## ordered Sn0.125Ge0.875 [I-42m]
BEEF-vdW results
formation energy per atom: 0.02 eV per atom

## ordered InSbS1.5Se1.5 [R3m], -2% (0001) biaxial strain
r2SCAN+D3(BJ) results
energy difference ΔE with respect to the unstrained lattice: 7.465 meV atom⁻¹
mean biaxial stress (tension positive): -2.458 GPa

## Ag2SnGeBr6 [R3], -1.5% uniaxial strain along [0001]
r2SCAN results
atomic volume: 32.2 Å^3/atom

## Fr2RbBiF6 [Fm-3m]
N12 results
hole effective mass mh* harmonically averaged over directions: 1.842 m₀

## SrHOI [P63mc]
r2SCAN+D3(BJ) results
remark: without LO-TO splitting
highest optical phonon frequency at Γ: 3715 cm^-1

## KRhTe2 [R-3m]
PBEsol results
theoretical Eg (direct): 0.637 eV

## VWRhNi [Pmmm], constrained to the VWRhPt lattice
r2SCAN results
remark: without LO-TO splitting
highest optical phonon frequency at Γ: 217 cm^-1

## BaSr2Sc3Sn3H3 [R32]
MACE-MPA-0 (machine-learned potential) results
formation energy per atom: -0.52 eV per atom

## half-Heusler TiPtGe
r2SCAN results
atomic volume: 17.6 Å^3/atom

## Nb3Rh [Fm-3m]
HSEsol results
electronic density of states near the Fermi level (within about 0.2 eV): 0.442 states/eV per atom

## Pb6HgSe3Te4 [R3m]
HSE06 results
theoretical band-gap energy: 0.74 eV

## CaPbSeO6 [P312]
HSE06 results
electron band mass: 0.41 m₀

## K2In2PbSn [P4mm]
PBEsol results
remark: doubtful
electronic density of states near the Fermi level (within about 0.4 eV): 0.256 states/eV per atom

## LiSrZnF6 [P312], +1.5% (0001) biaxial strain
HSE06 results
remark: without LO-TO splitting
highest optical phonon frequency at Γ: 444 cm^-1

## IrNiIn4 [P4/mmm]
AM05 results
atomic volume: 20.2 Å^3/atom

## ordered Mg0.5Hg0.5S0.75Se0.25 [P3m1]
HSE06 results
theoretical band-gap energy: 1.16 eV